compound, symmetry, case, functional, plasma energy of the free electrons [eV]
FeB-type YNi, Pnma, -, "r2SCAN, from the optical spectrum", 3.54
CaPdIn, P-62m, -, "r2SCAN, from the optical spectrum", 4.54
BaMgGeBi, I4/mmm, -, "r2SCAN+rVV10, from the optical spectrum", 4.74
SrZrSe2, P4/mmm, "wavelength: 633, thickness: 10", "PBEsol, from the optical spectrum", 5.17
Mg3Pd3SnSb2, P3m1, "wavelength: 633, thickness: 10", "PBEsol, from the optical spectrum", 5.53
Mg2Cd, I41/amd, -, "r2SCAN, from the optical spectrum", 7.44
Sr3MgPt2, P21/m, -, "r2SCAN+rVV10, from the optical spectrum", 2.77
Mg3Pt3Ge2Sb, Imm2, -, "r2SCAN, from the optical spectrum", 5.60